- Bi1 Co2 Hf1 [Pmma]: r2SCAN+rVV10 computed band gap 0.00 eV
- Cu2 Mn1 O8 Sn3 [R-3m]: r2SCAN+U formation energy -1.56 eV per atom
- Al4 In3 Na1 Se8 [P1]: r2SCAN+rVV10 volume 25.2 Å³ per atom
- Ca1 Ni1 O4 Sc1 [P2_1/c]: HSE06 computed least direct gap 2.83 eV, density 4.41 g/cm³
- La2 Ni5 Sc3 [Cmcm]: r2SCAN net magnetic moment 0.00 μB per atom
- Li4NbO5 [C2/c]: r2SCAN (remark: the magnetic order is undecided) net magnetic moment 0.10 μB per atom
- Al3 Pt2 Si1 [Pn-3m]: PBEsol net magnetic moment 0.00 μB per atom
- IrV2O7 [C2/c]: r2SCAN+rVV10 density 6.64 g/cm³, energy above competing phases 17 meV/atom, cohesive energy 5.77 eV/atom, states at Fermi level 0.20 per eV per atom
- Bi1 K18 P5 [Cm]: r2SCAN+rVV10 net magnetic moment 0.00 μB per atom
- Co1 Hf1 S3 [R-3]: r2SCAN+rVV10 volume 18.8 Å³ per atom
- ZnGaSnSb3 [I4mm]: r2SCAN+rVV10 density 6.92 g/cm³, energy above competing phases 221 meV/atom, cohesive energy 2.66 eV/atom, states at Fermi level 0.54 per eV per atom
- Ni4 Ta3 [I4/mmm]: r2SCAN formation energy -0.27 eV per atom
- Li2Si2O5·10H2O [C2]: r2SCAN+rVV10 formation energy -1.46 eV per atom
- Cr6 La6 O17 [C2], (10-1) facet: r2SCAN+U surface energy 1.63 J/m²
- Ru2AgP3 [P21/m]: r2SCAN+rVV10 density 7.54 g/cm³, energy above competing phases 87 meV/atom, cohesive energy 5.01 eV/atom, states at Fermi level 0.23 per eV per atom
- Al2 Nb1 Ti2 [Pmn2_1]: PBEsol net magnetic moment 0.00 μB per atom